GeAsP [P1]
functional: r²SCAN+rVV10
repeat distance per layer in the bulk: 5.26 Å
closest atomic contact between neighboring layers: 3.36 Å